Simulation summary

[rev-vdW-DF2] reaction CHCHCHCH* + O* → CHCHCHC* + OH* on the Mo(110) surface (remark: this method missed its lab check): activation barrier from the separately adsorbed reactants = 1.25 eV
[RPBE//rev-vdW-DF2] surface reaction HI* + O* → OH* + I* on the Al-terminated Al3Ta(110) surface (remark: the path may rise further; only an estimate, as no saddle converged): activation barrier from the separately adsorbed reactants = 0.02 eV
[r²SCAN+rVV10//rev-vdW-DF2] step from cyclo[CCCH2CH2CHCHCH2CH]* and O* (initial state) to cyclo[CCCH2CH2CCHCH2CH]* and OH* (final state) on the Rh(211) facet (remark: the same calculation in rev-vdW-DF2 missed its lab check; the slab's lower magnetic state isn't used): activation barrier from the separately adsorbed reactants = 1.77 eV
[RPBE//rev-vdW-DF2] the reaction CH2C(C)CH2* + O* → CH2C(C)CH* + OH* on Ru(10-15): activation barrier from the separately adsorbed reactants = 2.14 eV
[r²SCAN+rVV10//rev-vdW-DF2] step from cyclo[C(CHCH3)CHCHCHCH]* and O* (initial state) to cyclo[C(CHCH2)CHCHCHCH]* and OH* (final state) on the Ir(211) facet (remark: the same calculation in rev-vdW-DF2 missed its lab check): activation barrier from the separately adsorbed reactants = 1.42 eV